Computed values

crystal  system  method  remark  stable defect charge state q from VBM to CBM of Si [e]
interstitial H near the Si2N2O/Si(001) interface  host a-Si2N2O, depth from interface 2: 4.3 Å, bonded neighbors: 1 N at q = +1, 2 Si at q = -1  r²SCAN  one site in one model; shallow levels aren't counted  1